First-principles data

With DFT (PBEsol), we obtain for a (010)-oriented surface of orthorhombic WMoO5 [Amm2, No. 38] (film thickness 3.7 Å) a vacuum work function of 4.8 eV. Calculations on a sheet of orthorhombic CuAlSe2 [Amm2, No. 38] (2-layer) with rev-vdW-DF2 yield a vacuum work function of 4.7 eV. In experiments on the (0001) surface of Ru (P63/mmc), the work function is 5.52 eV (single crystal, (0001) face, photoemission). With DFT (PBE), we obtain for a (0001)-oriented surface of hexagonal close-packed Ru (film thickness 8.6 Å) a vacuum work function of 5.0 eV. Calculations on the (001) surface of Ca2Sn [Pnma] (4.8 Å film) with DFT (PBE) yield a vacuum work function of 2.4 eV. With r2SCAN+rVV10, we obtain for a (100)-oriented surface of orthorhombic PtNiGe2 [Pmn2_1, No. 31] (film thickness 5.4 Å) a vacuum work function of 4.7 eV. With r2SCAN meta-GGA, we obtain for a (110)-oriented surface of tetragonal Hf2Pd [I4/mmm, No. 139] (film thickness 4.6 Å) a vacuum work function of 4.0 eV. In the lab, K (Im-3m) shows a work function of 2.2 eV (photoelectric). Calculations on a (001)-oriented surface of bcc K (film thickness 10.4 Å) with r2SCAN meta-GGA yield a vacuum work function of 2.3 eV. Measurements on the (001) surface of Ni (Fm-3m) find a work function of 5.22 eV ((001) face). Calculations on a (001)-oriented surface of cubic Ni [Fm-3m, No. 225] (film thickness 3.5 Å) with DFT (PBE) yield a vacuum work function of 5.0 eV. Calculations on a sheet of TaSn2S5Se with DFT (PBE) yield a vacuum work function of 5.8 eV. With DFT (PBEsol), we obtain for a (11-20)-oriented surface of rhombohedral ScTaC2 [R-3m, No. 166] (film thickness 7.9 Å) a vacuum work function of 3.9 eV. Calculations on a (0001)-oriented surface of hexagonal FeRu3 [P6_3/mmc, No. 194] (film thickness 4.2 Å) with DFT (PBEsol) (remark: doubtful) yield a vacuum work function of 5.1 eV. With DFT (PBE), we obtain for a (10-10)-oriented surface of alpha-Ta2C [P-3m1, No. 164] (film thickness 8.0 Å) a vacuum work function of 3.7 eV. Calculations on a (100) film of RuCoGeSi (slab thickness of about 14 Å, indexed in the ordered cell, Ge atoms nearest the surface replaced with Pb) with DFT (PBE) yield a vacuum work function of 3.8 eV. Calculations on a (001)-oriented surface of monoclinic MoCrSiGe [P2_1, No. 4] (film thickness 14.5 Å) with DFT (PBE) yield a vacuum work function of 4.2 eV. Calculations on a (0001)-oriented surface of hexagonal ScCd3 [P6_3/mmc, No. 194] (film thickness 12.0 Å) with rev-vdW-DF2 yield a vacuum work function of 4.1 eV. Calculations on a (010)-oriented surface of monoclinic NbWGe2Si2 [Cm, No. 8] (film thickness 8.2 Å) with rev-vdW-DF2 yield a vacuum work function of 4.8 eV. Experimentally, Co (fcc, Fm-3m) has a work function of 5 eV. With r2SCAN meta-GGA, we obtain for a (001)-oriented surface of fcc Co (film thickness 8.7 Å) a vacuum work function of 4.4 eV. Calculations on the (100) surface of Ga3NSb2 [I-4m2] (5.8 Å film) with r2SCAN meta-GGA yield a vacuum work function of 4.5 eV. Calculations on the (11-20) surface of TaNb3C4 [R-3m] (7.9 Å film) with vdW-DF-cx yield a vacuum work function of 3.8 eV. With optB88-vdW, we obtain for a (10-10) film of SnCu (about 7 Å thick, with Al for the outermost Sn) a vacuum work function of 4.3 eV. Calculations on Fe substituting for W in a sheet of VWS2Se2 (25% Fe) with vdW-DF2 (remark: doubtful) yield a vacuum work function of 5.8 eV. With DFT (PBE), we obtain for the (001) surface of AgAl3 [C2/m] (5.0 Å film) a vacuum work function of 4.2 eV. Calculations on a (001)-oriented surface of tetragonal Hf2Cd [I4/mmm, No. 139] (film thickness 6.9 Å) with DFT-LDA yield a vacuum work function of 4.4 eV. Calculations on the (001) surface of WGeSi [Cmcm] (9.2 Å film) with DFT (PBEsol) yield a vacuum work function of 4.5 eV.